First-principles data

intermetallic Mg2Zr2Pt3 (R3m, No. 160)
functional: r2SCAN meta-GGA
reflectance (450 nm): 47 %
reflectance (550 nm): 49 %
reflectance (633 nm): 52 %
reflectance (650 nm): 53 %